Calculated properties

Ni4Ti3Sc (space group No. 166) by r2SCAN => mean Bader basin volume V_Bader of Sc 11.0 Å³, mean Bader basin volume V_Bader of Ti 10.3 Å³, mean Bader basin volume V_Bader of Ni 17.8 Å³